{"formula": "YCoSi2", "sg": "Cmcm", "xc": "PBEsol + Boltzmann transport", "remark": "the same calculation in r2SCAN missed its lab check", "electrical resistivity due to phonon scattering at 373 K, current along a [micro-ohm cm]": 26.5, "electrical resistivity due to phonon scattering at 373 K, current along b [micro-ohm cm]": 91.4, "ρph along the c axis at 373 K [micro-ohm cm]": 20.0, "directionally averaged electron-phonon resistivity at 373 K [micro-ohm cm]": 30.4}